Calculated properties

1. hexagonal Ir$_{5}$Os$_{12}$B$_{17}$ (P$\bar{6}$m2): DFT-r2SCAN compression modulus 360 GPa
2. In8SbAs7 (F-43m): r²SCAN+rVV10 shear modulus 27 GPa, elastic modulus (E) 71 GPa
3. monoclinic V$_{3}$CeO$_{9}$ (P2$_{1}$/m): DFT-HSE06 calculated direct gap E$_{g}$^dir 1.85 eV
4. monoclinic FeNiLa$_{2}$O$_{6}$ (P2$_{1}$/c): r²SCAN+U net magnetic moment μ 0.60 μB per atom